Computed values

DFT (r2SCAN) run on oxygen vacancy with an added fluorine atom near the interface of orthorhombic Hf0.5Zr0.5O2(100) deposited on amorphous Al2O3, distance from interface 1 into the amorphous Al2O3: 0.0 Å (remark: one site in one model; a lower structure may be missing; not checked against measurements) finished: binding energy (positive if bound) relative to interstitial F 6.0 Å into the orthorhombic Hf0.5Zr0.5O2 (Fermi level at the VBM of orthorhombic Hf0.5Zr0.5O2) = 3.06 eV, binding energy (positive if bound) relative to interstitial F 6.0 Å into the orthorhombic Hf0.5Zr0.5O2 (Fermi level at mid-gap of orthorhombic Hf0.5Zr0.5O2) = 3.06 eV